| Compound | Case | Functional | Remark | Electric quadrupole coupling constant C_Q of the O-17 nucleus [MHz] |
|---|---|---|---|---|
| reduced-density amorphous InGaZnO₄ (ρ = 5.53 g cm⁻³) | O atom (bonded to 1 Ga and 3 Zn at 1.88 to 2.07 Å), pristine, quenched model 4 | LAK on r2SCAN geometries | such values missed their lab check; a learned potential made the glass | -2.47 |